Simulation summary

Q: What does DFT-HSE06 give for GdFe2 (space group F-43m) (remark: doubtful; without LO-TO splitting)?
A: The highest phonon wavenumber at q = 0 (without LO–TO splitting) is 266 1/cm.

Q: What does DFT-r2SCAN give for CrSe2 (space group Pa-3)?
A: The D_calc is 6.078 g/cc, the mean nearest-neighbour distance is 2.527 Å, the lattice parameter along the a axis is 6.122 Å and the mean distance between the selenium site and the 4 closest atoms is 2.591 Å.

Q: What does M11 give for rhombohedral Al2ScCNO (space group R-3m) (remark: doubtful: the k-mesh, or the interpolation on it, may be too coarse)?
A: The theoretical minimum direct band gap is 9.007 eV.

Q: What does DFT-r2SCAN give for tetragonal gold bismuth fluoride AuBiF4 (space group I41/amd) (remark: doubtful: two programs disagree under PBEsol)?
A: The lowest Γ-point phonon frequency excluding acoustic modes (imaginary reported as negative) is -42.73 1/cm.